1. AgCuCa2Te2F2 (#115): DFT (r2SCAN) formation energy referenced to the P4/nmm phases of CaCuTeF and CaAgTeF 23.84 meV atom⁻¹